Computed values

orthorhombic Pd2Pt3Ag4 (Fmm2) by DFT-LDA (remark: doubtful: it includes the strain energy of another functional's geometry) => ΔH_mix relative to Pd5Ag4 (I4/mmm) and Pt5Ag4 (I4/mmm) 3.966 meV atom⁻¹